DFT results

When wurtzite AlP (P6_3mc) (+3.38% shear strain between [11-20] and [0001]) is calculated with DFT (PBEsol), the E_strained − E_unstrained is 2.614 meV per atom and the shear stress is 1.210 GPa.
When CaBe2Ge2-type As2LaNi2 (-3.6% biaxial strain in the (001) plane) is calculated with PET-OMat-S (machine-learned potential), the E_strained − E_unstrained is 22.29 meV per atom and the mean in-plane normal stress in the tension-positive convention is -5.916 GPa.